First-principles data

1. WVZr2 [R-3m, No. 166]: DFT-PBEsol volume 18.1 Å³/atom